First-principles data

## clean ZrN(100) surface, ordered monolayer of the phosphonic acid C18H39O3P (R-PO(OH)2 → RPO3H* + ½ H2, R = octadecyl)
optB88-vdW on rev-vdW-DF2 geometries results
remark: not checked against measurements; a small difference, which magnifies errors
reaction energy per additional molecule as coverage goes from 3.18 to 3.82 nm⁻² (negative if favourable): -6.9 eV
reaction energy per additional molecule as coverage goes from 3.82 to 4.77 nm⁻² (negative if favourable): -5.8 eV